- ZrGeO4 (zirconium germanate) (No. 65), keeping the ZrSiO4 lattice: PBE electron effective mass 0.43 electron masses
- LaBiAl2O6 (I-42m), -1% uniaxial strain along [001]: PBEsol electron effective mass 0.29 electron masses
- ScNbO4 (scandium niobate) (No. 65), +2.4% biaxial strain parallel to (010), zero out-of-plane strain: PBE electron effective mass 0.89 electron masses
- MgCdZnO3 (magnesium cadmium zinc oxide) (No. 8), (001)-plane biaxial strain: +1%: LDA electron effective mass 0.16 electron masses
- Ge2SSe (P21/c): TASK electron effective mass 0.28 electron masses
- Cd3Ga2SiO8 (Cm): PBE electron effective mass 0.16 electron masses
- ordered GaP0.25As0.75 (No. 160), -4.5% [0001] uniaxial strain: PW91 electron effective mass 0.11 electron masses; vs lab value: GaP0.25As0.75 (alloy, F-43m): electron mass = 0.15 m_e (5.7e+18 carriers per cm³, 300 K, n-type, reflectivity and Faraday rotation)
- PbZrO2Se (No. 123), under an applied pressure of 5 GPa: LDA electron effective mass 0.10 electron masses
- hexagonal boron nitride, (0001)-plane biaxial strain: -2%: optB88-vdW electron effective mass 0.52 electron masses
- InGaAl2Sb4 (indium gallium aluminum antimonide) (No. 25), under an applied pressure of 1 GPa: r2SCAN+D4 electron effective mass 0.14 electron masses
- Rb2TaNbO6 (rubidium tantalum niobium oxide) (No. 6), keeping the K2TaNbO6 lattice: LDA electron effective mass 0.42 electron masses
- zinc-blende AlAs (F-43m), -0.8% biaxial strain in the (110) plane: RPBE (remark: doubtful: the result may have an error that comes from the set-up or the analysis) electron effective mass 0.35 electron masses; vs lab value: unstrained AlAs (F-43m): electron mass = 0.35 m_e (density-of-states, approximate)
- B3PAsSb (No. 156): PBEsol electron effective mass 0.31 electron masses
- CaMg2AsBi (No. 156): PBEsol electron effective mass 0.08 electron masses
- HfMoTiO6 (hafnium molybdenum titanium oxide) (No. 44): PBE (remark: doubtful) electron effective mass 2.96 electron masses
- NiCO3 (R-3c): LDA+U electron effective mass 3.09 electron masses
- NaLaSn2O6 (sodium lanthanum tin oxide) (No. 123): PBEsol electron effective mass 0.22 electron masses
- Li4Nb3Mn3Te2O16 (No. 8), +2.4% uniaxial deformation along [010], cell otherwise fixed: r2SCAN (remark: not the ground state) electron effective mass 2.47 electron masses
- AlGaO3 (Cm): SCAN electron effective mass 0.42 electron masses
- ScAlO3 (scandium aluminate) (No. 155): PBEsol (remark: doubtful) electron effective mass 1.82 electron masses
- tetragonal CaTiO3 (I4/mcm), -3% uniaxial strain along [110]: PBE (remark: doubtful) electron effective mass 0.79 electron masses
- ordered Sn0.5Si0.5O2 (No. 3), +3% [100] uniaxial strain: PBE+D3(BJ) electron effective mass 0.47 electron masses
- CaAl2HfO6 (P4/mmm): PBE electron effective mass 0.59 electron masses
- ordered Ge0.5Si0.5O2 (No. 216): r2SCAN electron effective mass 0.50 electron masses
- ScAl2BN4 (No. 156): PBEsol electron effective mass 0.78 electron masses
- Y2HfZrO7 (yttrium hafnium zirconium oxide) (No. 8): PBEsol electron effective mass 0.49 electron masses
- WMo3SeTe7 (No. 156), (0001)-plane biaxial strain: +1.5%: rev-vdW-DF2 (remark: doubtful: the gap is so narrow that the bands may be inverted) electron effective mass 0.46 electron masses
- MgCdZn2S4 (magnesium cadmium zinc sulfide) (No. 156), (0001)-plane biaxial strain: +1.5%: PBEsol electron effective mass 0.17 electron masses
- SrLa2HfO6 (P21/c): LDA (remark: doubtful) electron effective mass 2.05 electron masses
- In2GaAlO6 (R3), +1.6% biaxial strain in the (0001) plane: PBE electron effective mass 0.20 electron masses
- Hf3Si3N8 (Pm): LDA electron effective mass 0.65 electron masses
- CdSb2TiS6 (R3): PBE electron effective mass 0.59 electron masses